Relaxed structures from a DFT study of these cases:
- a Ga dangling bond (backed by two As and one O) with Si in place of the Ga near the interface of Al2O3 on Ga-terminated GaAs(001)
- a Ga dangling bond (backed by two As and one O) near the interface of Al2O3 on Ga-terminated GaAs(001)

They can include metastable forms and reference structures, such as a clean host or a free molecule. Learned potentials proposed many of the starting structures, and made any amorphous part.

A periodic cell (Al56As48Ga55HO95Si, charge -1, net moment 1 μB), relaxed in r2SCAN:
256
Lattice="11.3358 0 0 0 11.3358 0 -0.0466 0.1965 31.2178" pbc="T T T"
Si 0.095 0.001 0.053
Ga 8.711 8.739 0.181
Ga 8.186 2.755 0.263
O 1.724 4.078 0.259
Ga 5.815 5.507 0.337
Ga 2.558 8.858 0.291
Ga 5.284 0.494 0.499
Ga 2.833 2.88 1.005
As 9.833 4.302 1.381
As 1.262 7.163 1.477
As 7.096 7.282 1.483
As 4.125 10.075 1.712
As 10.011 10.137 1.691
As 1.29 1.256 1.859
As 6.99 1.47 1.874
As 4.369 4.432 1.943
Ga 8.479 5.747 2.92
Ga 11.239 2.944 2.967
Ga 2.72 5.855 3.037
Ga 5.633 8.606 3.004
Ga 11.311 8.561 3.052
Ga 8.503 0.051 3.169
Ga 2.783 0.027 3.291
Ga 5.719 2.978 3.328
As 1.346 4.348 4.421
As 9.87 7.137 4.435
As 9.868 1.57 4.51
As 4.184 7.237 4.466
As 7.038 9.972 4.503
As 4.22 1.517 4.598
As 7.152 4.441 4.569
As 1.345 9.929 4.591
Ga 11.274 0.101 5.918
Ga 2.753 2.956 5.923
Ga 11.287 5.746 5.887
Ga 5.606 5.805 5.898
Ga 8.459 8.541 5.898
Ga 5.649 0.08 5.964
Ga 8.489 2.954 5.977
Ga 2.8 8.578 5.986
As 1.361 1.511 7.338
As 4.201 4.368 7.319
As 7.025 7.181 7.347
As 9.864 9.996 7.315
As 7.055 1.524 7.362
As 9.902 4.359 7.369
As 1.361 7.152 7.351
As 4.216 10.013 7.37
Ga 2.779 0.09 8.769
Ga 8.473 0.081 8.752
Ga 5.603 2.938 8.759
Ga 11.283 2.913 8.773
Ga 2.796 5.763 8.766
Ga 8.44 5.751 8.764
Ga 5.626 8.599 8.784
Ga 11.286 8.599 8.764
As 4.204 1.503 10.181
As 9.874 1.483 10.191
As 1.374 4.337 10.152
As 7.024 4.342 10.194
As 4.192 7.197 10.193
As 9.85 7.185 10.174
As 1.372 10.01 10.205
As 7.057 10.023 10.175
Ga 11.295 5.762 11.55
Ga 5.64 0.084 11.596
Ga 11.293 0.091 11.636
Ga 2.756 2.913 11.569
Ga 8.403 2.857 11.6
Ga 5.612 5.788 11.602
Ga 8.442 8.601 11.61
Ga 2.778 8.59 11.659
As 4.152 4.348 12.944
As 9.888 4.305 12.917
As 1.377 1.529 13.048
As 1.333 7.133 13.038
As 6.986 7.248 13.043
As 4.255 10.028 13.044
As 9.883 9.977 13.046
As 7.002 1.463 13.089
Ga 8.485 5.753 14.242
Ga 2.888 0.162 14.433
Ga 5.479 2.929 14.385
Ga 11.27 2.978 14.434
Ga 2.759 5.688 14.428
Ga 11.304 8.58 14.488
Ga 8.415 11.299 14.484
Ga 5.549 8.604 14.599
As 6.981 4.429 15.568
As 9.86 1.477 15.791
As 9.832 7.042 15.82
As 1.575 9.97 15.776
As 3.999 7.166 15.887
As 4.109 1.653 15.99
As 1.355 4.307 15.952
As 7.088 9.945 16.097
Ga 8.212 2.881 16.878
Ga 0.202 0.179 16.978
Ga 5.605 5.784 17.045
Ga 5.799 0.393 17.2
Ga 0.155 5.967 17.304
Ga 8.193 7.994 17.353
Ga 2.353 2.709 17.616
Ga 2.649 8.556 17.649
O 6.976 1.78 17.889
O 0.907 7.665 17.902
H 5.011 4.715 18.049
O 6.651 7.113 17.967
O 1.244 1.228 18.213
O 8.698 3.686 18.449
O 11.143 10.389 18.431
O 4.307 8.393 18.644
O 4.78 11.218 18.681
Al 11.105 8.683 18.807
O 11.245 5.084 18.921
O 9.436 7.969 18.875
O 2.793 3.895 19.017
O 2.3 9.982 19.226
Al 7.538 2.441 19.493
Al 5.81 7.616 19.534
Al 1.098 11.283 19.558
Al 10.018 3.881 19.672
Al 3.996 9.751 19.777
Al 5.208 0.785 20.087
O 6.386 3.783 20.087
Al 4.377 4.053 20.064
Al 1.375 4.753 20.11
O 4.92 6.062 20.218
O 6.917 0.754 20.318
O 9.119 2.321 20.325
O 1.884 6.599 20.28
O 0.325 3.174 20.359
O 7.33 6.92 20.418
O 6.069 9.305 20.447
Al 8.876 7.685 20.584
O -0.013 8.602 20.592
O 4.348 2.229 20.675
Al 7.222 5.207 20.808
O 10.89 11.288 20.774
O 9.04 4.927 20.858
O 1.85 0.883 21.015
Al 3.467 6.692 21.04
O 8.735 9.37 21.109
O 3.822 8.447 21.165
Al 7.33 10.504 21.198
O 4.282 11.016 21.179
O 3.096 4.665 21.282
Al 9.735 1.135 21.357
Al 0.584 7.081 21.405
Al 10.402 9.803 21.583
Al 0.898 2.215 21.672
O 0.309 5.303 21.652
Al 3.394 1.181 21.809
O 9.881 7.146 22.059
O 8.565 0.249 22.229
Al 5.023 9.283 22.231
Al 9.992 5.271 22.388
O 6.754 5.217 22.531
O 10.769 1.844 22.629
O 2.156 2.76 22.824
O 6.471 10.336 22.844
O 3.546 6.561 22.92
Al 2.979 4.493 23.035
O 1.052 7.691 23.017
O 6.033 7.881 23.039
O 6.675 2.124 23.263
O 9.023 3.863 23.314
Al 5.388 6.196 23.332
O 10.743 9.7 23.322
O 3.985 0.868 23.457
Al 7.233 3.808 23.511
O 4.626 4.379 23.634
O 3.732 9.42 23.6
Al 7.654 0.356 23.753
Al 10.645 7.627 23.819
Al 2.65 7.936 23.787
Al 9.842 2.466 24.004
O 10.636 5.832 24.025
Al 7.13 8.873 24.088
O 1.49 0.703 24.284
Al 5.334 1.638 24.274
Al 0.375 10.685 24.461
Al 3.079 10.906 24.452
Al 1.538 2.586 24.612
O 2.025 4.458 24.564
O 8.239 10.203 24.576
O 8.764 7.82 24.685
O 8.76 1.402 24.84
O 11.157 3.095 24.965
O 1.755 9.694 24.989
O 5.298 6.296 25.09
O 6.415 0.51 25.21
O 6.821 4.225 25.161
Al 5.009 4.465 25.421
Al 10.873 4.816 25.399
O 4.685 2.656 25.531
O 2.328 7.198 25.469
Al 9.479 9.394 25.501
O 11.012 8.174 25.566
O 6.107 8.969 25.629
O 10.614 10.781 25.826
O 3.978 11.4 25.941
Al 2.246 5.477 26.018
Al 1.326 8.477 26.213
O 9.392 5.145 26.327
Al 7.794 1.158 26.418
O 2.031 2.32 26.374
Al 5.851 7.348 26.351
Al 5.645 10.538 26.376
Al 8.963 7.11 26.503
Al 3.701 1.736 26.608
Al 7.61 4.58 26.719
O 3.751 4.879 26.658
O 0.626 5.251 26.739
O 7.339 6.521 26.828
O 7.925 2.789 27.04
O 8.884 8.928 27.1
O 4.606 7.25 27.597
Al 10.544 11.091 27.558
O 6.686 11.5 27.612
O 2.081 9.052 27.721
O 9.083 0.693 27.794
Al 0.865 2.311 27.773
O 6.049 4.54 27.798
O 4.825 9.852 27.858
O 0.71 0.563 28.004
O 10.678 3.174 27.983
O 9.948 6.928 27.996
Al 10.41 5.187 28.097
O 4.347 1.682 28.224
Al 4.51 5.551 28.274
Al 9.022 2.66 28.427
Al 3.721 8.559 28.378
O 11.025 9.705 28.524
O 8.629 4.527 28.734
Al 9.659 8.559 28.772
Al 4.833 11.326 28.785
Al 1.434 10.373 28.914
O 1.868 2.854 29.113
O 3.043 5.395 29.141
Al 7.705 11.466 29.221
Al 6.956 4.875 29.289
O 3.017 11.301 29.303
Al 3.134 1.732 29.546
O 0.11 5.356 29.576
O 5.692 6.051 29.736
O 8.435 9.852 29.706
Al 1.718 4.583 29.806
O 8.298 1.855 29.873
O 3.381 8.547 30.039
O 6.02 11.46 30.087
O 9.805 7.747 30.469
O 1.124 10.281 30.757
O 6.916 4.229 30.917
O 3.948 1.981 31.06
Ga 10.862 6.27 31.137

A periodic cell (Al56As48Ga55HO95Si, charge +2), relaxed in r2SCAN:
256
Lattice="11.3358 0 0 0 11.3358 0 -0.0466 0.1965 31.2178" pbc="T T T"
Ga 8.623 8.652 0.109
Ga 8.159 2.753 0.235
O 1.67 4.013 0.269
Ga 5.803 5.505 0.289
Ga 2.678 8.698 0.321
Ga 5.293 0.481 0.471
Si 0.345 11.005 0.692
Ga 2.927 2.932 0.93
As 9.792 4.309 1.362
As 1.246 7.115 1.471
As 7.062 7.271 1.492
As 4.153 10.05 1.691
As 9.867 10.055 1.723
As 1.308 1.353 1.896
As 6.968 1.481 1.864
As 4.387 4.465 1.952
Ga 8.457 5.748 2.918
Ga 11.139 3.021 3.008
Ga 5.635 8.598 3.036
Ga 2.712 5.842 3.064
Ga 0.023 8.498 3.102
Ga 8.433 0.119 3.243
Ga 5.712 2.979 3.332
Ga 2.834 11.287 3.31
As 1.331 4.34 4.432
As 9.836 7.134 4.441
As 9.854 1.585 4.534
As 4.171 7.234 4.472
As 7.018 9.966 4.53
As 4.193 1.528 4.588
As 7.137 4.449 4.568
As 1.328 9.936 4.597
Ga 11.261 0.112 5.95
Ga 5.596 5.807 5.918
Ga 11.276 5.752 5.91
Ga 8.448 8.547 5.94
Ga 5.62 0.084 5.986
Ga 2.731 2.948 5.956
Ga 8.463 2.976 6.001
Ga 2.801 8.576 6.006
As 4.189 4.369 7.318
As 9.854 10.004 7.326
As 1.343 1.508 7.364
As 7.032 1.535 7.358
As 9.884 4.367 7.38
As 1.349 7.158 7.351
As 7.01 7.178 7.365
As 4.197 10.016 7.385
Ga 2.769 0.092 8.804
Ga 8.453 0.092 8.762
Ga 5.589 2.945 8.776
Ga 11.266 2.924 8.8
Ga 2.787 5.767 8.775
Ga 8.43 5.756 8.796
Ga 5.614 8.603 8.809
Ga 11.279 8.605 8.782
As 4.194 1.512 10.184
As 9.851 1.489 10.199
As 1.368 4.344 10.151
As 7.012 4.339 10.207
As 4.176 7.198 10.201
As 9.841 7.195 10.176
As 1.358 10.007 10.221
As 7.047 10.03 10.172
Ga 5.635 0.093 11.599
Ga 2.749 2.922 11.578
Ga 8.401 2.87 11.632
Ga 5.605 5.795 11.621
Ga 11.295 5.775 11.551
Ga 8.435 8.613 11.617
Ga 11.282 0.101 11.654
Ga 2.773 8.595 11.686
As 9.892 4.32 12.911
As 4.145 4.352 12.946
As 1.373 1.54 13.043
As 1.324 7.132 13.045
As 6.982 7.259 13.037
As 4.253 10.04 13.036
As 9.874 9.982 13.046
As 6.99 1.464 13.095
Ga 8.483 5.764 14.236
Ga 2.879 0.166 14.432
Ga 5.484 2.951 14.4
Ga 11.27 2.99 14.436
Ga 2.772 5.703 14.445
Ga 11.304 8.594 14.499
Ga 8.429 11.319 14.496
Ga 5.541 8.613 14.598
As 6.99 4.445 15.564
As 9.866 1.496 15.791
As 9.831 7.046 15.81
As 1.579 9.973 15.77
As 1.354 4.317 15.947
As 3.999 7.19 15.89
As 4.116 1.647 15.978
As 7.083 9.955 16.078
Ga 8.213 2.894 16.88
Ga 0.217 0.196 16.965
Ga 5.618 5.816 17.036
Ga 5.808 0.396 17.215
Ga 0.157 5.982 17.313
Ga 8.207 8.018 17.336
Ga 2.374 2.72 17.594
Ga 2.642 8.578 17.679
O 6.984 1.781 17.876
O 6.665 7.156 17.939
O 0.897 7.685 17.89
H 5.03 4.746 18.026
O 1.285 1.239 18.177
O 8.697 3.695 18.445
O 11.158 10.415 18.419
O 4.31 8.391 18.641
O 4.785 11.222 18.681
Al 11.099 8.707 18.801
O 11.247 5.089 18.914
O 9.424 8.008 18.851
O 2.822 3.884 18.987
O 2.309 9.979 19.208
Al 7.54 2.435 19.49
Al 5.819 7.617 19.528
Al 1.113 11.293 19.545
Al 10.022 3.878 19.666
Al 4.008 9.748 19.781
Al 5.211 0.784 20.096
O 6.383 3.777 20.073
Al 4.387 4.041 20.065
Al 1.382 4.75 20.104
O 4.927 6.06 20.209
O 6.922 0.751 20.312
O 9.126 2.312 20.308
O 0.334 3.172 20.336
O 1.884 6.598 20.261
O 7.34 6.914 20.393
O 6.066 9.302 20.446
Al 8.881 7.688 20.572
O -0.026 8.597 20.581
O 4.352 2.228 20.681
Al 7.225 5.202 20.795
O 10.897 11.282 20.773
O 9.042 4.917 20.854
O 1.855 0.884 20.993
Al 3.468 6.69 21.02
O 8.733 9.367 21.11
O 3.817 8.444 21.163
Al 7.333 10.501 21.195
O 4.281 11.013 21.179
Al 9.736 1.128 21.347
O 3.086 4.655 21.257
Al 0.584 7.076 21.39
O 0.315 5.297 21.648
Al 10.399 9.802 21.585
Al 0.895 2.211 21.653
Al 3.389 1.182 21.806
O 9.882 7.139 22.052
O 8.571 0.243 22.23
Al 5.025 9.275 22.226
Al 9.994 5.265 22.38
O 6.75 5.208 22.518
O 10.77 1.845 22.619
O 2.156 2.748 22.808
O 6.474 10.329 22.846
O 3.544 6.543 22.903
Al 2.97 4.482 23.011
O 1.053 7.689 23.004
O 6.033 7.871 23.036
O 6.68 2.109 23.254
O 9.022 3.86 23.317
Al 5.386 6.186 23.314
O 10.728 9.687 23.333
O 3.982 0.859 23.455
Al 7.232 3.797 23.491
O 4.616 4.358 23.613
O 3.736 9.407 23.598
Al 7.651 0.352 23.747
Al 10.653 7.618 23.803
Al 2.657 7.922 23.762
Al 9.838 2.455 23.995
O 10.634 5.826 24.024
Al 7.129 8.87 24.078
O 1.489 0.694 24.272
Al 5.33 1.64 24.256
Al 3.077 10.892 24.435
Al 0.375 10.681 24.453
Al 1.531 2.569 24.594
O 2.024 4.437 24.554
O 8.23 10.204 24.59
O 8.759 7.817 24.689
O 8.755 1.4 24.848
O 11.154 3.077 24.966
O 1.752 9.689 24.98
O 6.801 4.199 25.147
O 5.285 6.273 25.079
O 6.404 0.511 25.213
Al 4.982 4.45 25.394
Al 10.868 4.798 25.385
O 4.668 2.645 25.523
O 2.331 7.186 25.456
Al 9.486 9.389 25.48
O 11.008 8.155 25.565
O 6.103 8.952 25.624
O 10.631 10.769 25.839
O 3.966 11.376 25.939
Al 2.24 5.465 25.991
Al 1.327 8.466 26.185
O 9.389 5.12 26.334
Al 5.844 7.328 26.334
Al 5.628 10.522 26.345
Al 7.774 1.16 26.405
O 2.013 2.282 26.375
Al 8.972 7.101 26.48
Al 3.689 1.713 26.586
Al 7.595 4.572 26.68
O 3.735 4.864 26.667
O 0.625 5.229 26.737
O 7.343 6.513 26.817
O 7.915 2.785 27.061
O 8.918 8.938 27.106
O 4.589 7.224 27.586
Al 10.514 11.052 27.563
O 6.643 11.5 27.622
O 2.058 9.05 27.715
O 9.049 0.653 27.809
Al 0.853 2.295 27.757
O 6.064 4.538 27.806
O 4.819 9.832 27.848
O 10.677 3.161 27.993
O 9.954 6.91 27.987
O 0.647 0.564 28.092
Al 10.425 5.169 28.072
O 4.326 1.661 28.212
Al 4.522 5.522 28.259
Al 3.71 8.548 28.334
Al 9.019 2.673 28.433
O 11.02 9.709 28.6
Al 9.676 8.528 28.748
Al 4.868 11.323 28.74
O 8.667 4.515 28.791
Al 1.424 10.373 28.907
O 1.841 2.814 29.128
Al 7.707 11.449 29.189
Al 6.989 4.901 29.272
O 3.152 5.273 29.261
O 3.006 11.265 29.319
Al 3.123 1.698 29.519
O 0.142 5.354 29.563
O 5.757 6.111 29.72
O 8.417 9.83 29.713
Al 1.729 4.54 29.807
O 8.364 1.824 29.902
O 3.356 8.475 30.001
O 6.024 11.458 30.081
O 9.789 7.71 30.464
O 1.104 10.314 30.835
O 6.882 4.212 30.894
O 3.932 1.952 31.05
Ga 10.848 6.234 31.1

A periodic cell (Al56As48Ga55HO95Si, charge +1, net moment 1 μB), relaxed in r2SCAN:
256
Lattice="11.3358 0 0 0 11.3358 0 -0.0466 0.1965 31.2178" pbc="T T T"
Ga 8.657 8.685 0.153
Ga 8.164 2.747 0.255
O 1.685 4.044 0.27
Ga 5.798 5.495 0.317
Ga 2.599 8.783 0.312
Si 0.192 11.188 0.364
Ga 5.28 0.48 0.488
Ga 2.861 2.894 0.974
As 9.805 4.295 1.377
As 1.249 7.129 1.481
As 7.071 7.262 1.493
As 4.137 10.05 1.705
As 9.931 10.064 1.723
As 1.306 1.292 1.903
As 6.97 1.468 1.875
As 4.366 4.434 1.949
Ga 8.462 5.737 2.925
Ga 11.186 2.973 2.986
Ga 5.63 8.591 3.024
Ga 2.711 5.836 3.054
Ga 11.328 8.515 3.082
Ga 8.463 0.074 3.203
Ga 5.705 2.968 3.334
Ga 2.805 11.307 3.305
As 1.333 4.33 4.434
As 9.848 7.121 4.447
As 9.856 1.567 4.52
As 4.172 7.223 4.471
As 7.025 9.957 4.521
As 4.2 1.508 4.6
As 7.137 4.433 4.571
As 1.33 9.918 4.598
Ga 11.265 0.098 5.933
Ga 2.739 2.939 5.946
Ga 11.276 5.737 5.904
Ga 5.598 5.798 5.91
Ga 8.451 8.533 5.926
Ga 5.632 0.072 5.978
Ga 8.473 2.956 5.988
Ga 2.797 8.567 5.997
As 4.193 4.36 7.321
As 9.857 9.993 7.322
As 1.345 1.498 7.36
As 7.042 1.52 7.361
As 9.888 4.35 7.38
As 1.353 7.145 7.353
As 7.013 7.168 7.365
As 4.202 10.004 7.381
Ga 2.774 0.082 8.792
Ga 8.461 0.08 8.758
Ga 5.596 2.934 8.768
Ga 11.271 2.91 8.794
Ga 8.434 5.744 8.786
Ga 2.79 5.757 8.771
Ga 5.616 8.593 8.802
Ga 11.282 8.595 8.773
As 4.198 1.502 10.182
As 9.857 1.478 10.203
As 1.371 4.333 10.152
As 7.016 4.33 10.208
As 4.18 7.189 10.203
As 9.844 7.185 10.174
As 1.363 9.998 10.219
As 7.051 10.02 10.173
Ga 11.298 5.766 11.547
Ga 5.639 0.085 11.594
Ga 2.754 2.913 11.573
Ga 8.406 2.862 11.627
Ga 5.609 5.786 11.617
Ga 8.439 8.603 11.612
Ga 11.288 0.091 11.651
Ga 2.777 8.588 11.681
As 4.149 4.344 12.948
As 9.896 4.313 12.914
As 1.378 1.532 13.046
As 1.328 7.125 13.046
As 6.987 7.251 13.039
As 4.257 10.033 13.038
As 9.878 9.974 13.048
As 6.994 1.456 13.096
Ga 8.488 5.758 14.237
Ga 2.885 0.161 14.432
Ga 5.489 2.945 14.399
Ga 11.275 2.982 14.435
Ga 2.776 5.698 14.444
Ga 11.308 8.587 14.498
Ga 8.433 11.313 14.495
Ga 5.546 8.606 14.596
As 6.993 4.44 15.569
As 9.87 1.49 15.795
As 9.833 7.041 15.815
As 1.582 9.969 15.774
As 4.002 7.184 15.893
As 4.119 1.644 15.983
As 1.356 4.314 15.951
As 7.085 9.952 16.082
Ga 8.219 2.891 16.884
Ga 0.222 0.193 16.968
Ga 5.621 5.812 17.039
Ga 5.811 0.395 17.218
Ga 0.16 5.979 17.317
Ga 8.208 8.016 17.339
Ga 2.378 2.721 17.598
Ga 2.646 8.577 17.679
O 6.988 1.78 17.882
O 6.667 7.152 17.946
O 0.901 7.682 17.897
H 5.035 4.743 18.034
O 1.287 1.239 18.184
O 8.702 3.695 18.449
O 11.162 10.413 18.424
O 4.313 8.393 18.643
O 4.787 11.225 18.686
Al 11.103 8.705 18.805
O 11.251 5.088 18.92
O 9.426 8.006 18.857
O 2.823 3.885 18.994
O 2.313 9.981 19.215
Al 7.543 2.435 19.495
Al 5.82 7.618 19.533
Al 1.116 11.294 19.551
Al 10.025 3.877 19.672
Al 4.013 9.749 19.785
Al 5.211 0.787 20.101
O 6.387 3.779 20.08
Al 4.387 4.046 20.072
Al 1.383 4.752 20.114
O 4.924 6.06 20.214
O 6.922 0.754 20.317
O 9.129 2.312 20.312
O 0.337 3.171 20.344
O 1.885 6.599 20.271
O 7.341 6.913 20.4
O 6.07 9.304 20.445
Al 8.881 7.69 20.577
O -0.022 8.598 20.585
O 4.353 2.231 20.686
Al 7.229 5.202 20.805
O 10.898 11.284 20.775
O 9.044 4.916 20.859
O 1.857 0.885 21.001
Al 3.469 6.693 21.031
O 8.736 9.369 21.112
O 3.824 8.446 21.165
Al 7.334 10.504 21.201
O 4.283 11.016 21.183
O 3.086 4.655 21.267
Al 9.737 1.13 21.354
Al 0.582 7.076 21.399
Al 10.403 9.803 21.588
Al 0.898 2.212 21.663
O 0.314 5.296 21.652
Al 3.391 1.184 21.815
O 9.883 7.139 22.055
O 8.57 0.246 22.233
Al 5.026 9.276 22.237
Al 9.994 5.264 22.388
O 6.754 5.21 22.526
O 10.771 1.846 22.624
O 2.161 2.747 22.816
O 6.475 10.33 22.848
O 3.545 6.55 22.91
Al 2.975 4.484 23.023
O 1.052 7.688 23.011
O 6.036 7.873 23.039
O 6.678 2.112 23.263
O 9.022 3.858 23.319
Al 5.387 6.188 23.325
O 10.736 9.692 23.331
O 3.985 0.857 23.46
Al 7.231 3.8 23.505
O 4.622 4.367 23.621
O 3.737 9.408 23.603
Al 7.654 0.351 23.755
Al 10.649 7.62 23.814
Al 2.653 7.926 23.777
Al 9.84 2.457 24.003
O 10.634 5.827 24.028
Al 7.133 8.866 24.089
O 1.49 0.695 24.281
Al 5.332 1.634 24.27
Al 3.079 10.895 24.447
Al 0.375 10.68 24.462
Al 1.534 2.573 24.608
O 2.027 4.44 24.561
O 8.237 10.2 24.588
O 8.76 7.815 24.693
O 8.759 1.398 24.85
O 11.155 3.083 24.968
O 1.755 9.686 24.982
O 5.289 6.281 25.086
O 6.41 0.506 25.217
O 6.807 4.208 25.158
Al 4.991 4.455 25.407
Al 10.866 4.804 25.396
O 4.67 2.648 25.526
O 2.328 7.186 25.463
Al 9.484 9.388 25.497
O 11.01 8.162 25.568
O 6.105 8.956 25.63
O 10.628 10.77 25.843
O 3.971 11.384 25.944
Al 2.24 5.466 26.007
Al 1.327 8.468 26.199
O 9.387 5.128 26.336
Al 5.843 7.334 26.346
Al 7.782 1.154 26.418
O 2.016 2.291 26.382
Al 5.634 10.524 26.365
Al 8.963 7.103 26.497
Al 3.693 1.721 26.6
Al 7.597 4.572 26.703
O 3.741 4.868 26.665
O 0.623 5.235 26.741
O 7.337 6.514 26.827
O 7.917 2.782 27.057
O 8.903 8.931 27.11
O 4.592 7.234 27.595
Al 10.525 11.062 27.571
O 6.657 11.497 27.625
O 2.064 9.053 27.716
O 9.06 0.664 27.81
Al 0.856 2.299 27.774
O 6.055 4.536 27.808
O 4.819 9.837 27.858
O 10.674 3.164 27.996
O 9.947 6.915 27.997
O 0.664 0.563 28.082
Al 10.414 5.174 28.09
O 4.339 1.673 28.22
Al 4.514 5.533 28.27
Al 9.016 2.666 28.437
Al 3.709 8.551 28.358
O 11.019 9.704 28.584
O 8.646 4.517 28.771
Al 9.665 8.536 28.769
Al 4.852 11.323 28.762
Al 1.432 10.365 28.923
O 1.851 2.829 29.13
O 3.096 5.328 29.208
Al 7.703 11.451 29.21
Al 6.97 4.886 29.286
O 3.012 11.284 29.312
Al 3.132 1.715 29.533
O 0.121 5.352 29.576
O 5.721 6.079 29.734
O 8.422 9.835 29.72
Al 1.72 4.559 29.812
O 8.338 1.831 29.898
O 3.34 8.516 30.018
O 6.018 11.457 30.09
O 9.79 7.718 30.476
O 1.128 10.287 30.811
O 6.892 4.213 30.91
O 3.932 1.96 31.063
Ga 10.852 6.244 31.127
